Computed values

We ran r²SCAN+D3(BJ) on GeSeTe (C2/m) and found that its formation energy is -0.11 eV/atom.
We ran MS-B86bl on AlZr6As2 (P-62m) and found that its formation energy is -0.78 eV/atom.
We ran PET-OMat-S (machine-learned potential) on Ba3PtPd4Au4 (P2) and found that its formation energy is -0.58 eV/atom.
We ran r2SCAN on Sn2Mn2Cu (Pmma) and found that its formation energy is 0.00 eV/atom.
We ran LDA on AgNCO (R-3) (remark: doubtful: it includes the strain energy of another functional's geometry) and found that its formation energy is 0.26 eV/atom.
When Pt3Au2Cu4 (C2/m) is calculated with LDA (remark: doubtful: it includes the strain energy of another functional's geometry), the formation energy is -0.06 eV/atom.
We ran PBEsol on AuIn3 (Fm-3m) and found that its formation energy is 0.01 eV/atom.
We ran mBEEF on InAs (P4_2/mnm) (remark: doubtful: it includes the strain energy of another functional's geometry) and found that its formation energy is -0.28 eV/atom. Experimentally, InAs (zincblende, F-43m) has a formation enthalpy of -57.7 kJ/mol (300 K).
When ordered InTe0.5Se0.5 (P-6m2) is calculated with SevenNet-0+D3(BJ) (machine-learned potential), the formation energy is -0.37 eV/atom.
We ran r²SCAN+D3(BJ) on ordered Ga0.75Al0.25Se (P3m1) and found that its formation energy is -0.72 eV/atom.
We ran rVV10 on a sheet of Li2RuBr6 (P-31m) (1 layer) and found that its formation energy is -1.05 eV/atom.
We ran PBEsol on NiPt7Cu (Imm2) and found that its formation energy is -0.04 eV/atom.
We ran HSE06 on In3Al2As3Sb2 (Imm2) and found that its formation energy is -0.34 eV/atom.
When BiCuO3 (Pnma) is calculated with MACE-MPA-0 (machine-learned potential), the formation energy is -1.03 eV/atom.
We ran PBEsol on CuAg5 (Amm2) and found that its formation energy is 0.06 eV/atom.
We ran MACE-MPA-0 (machine-learned potential) on Al6NiTi3 (Amm2) and found that its formation energy is -0.32 eV/atom.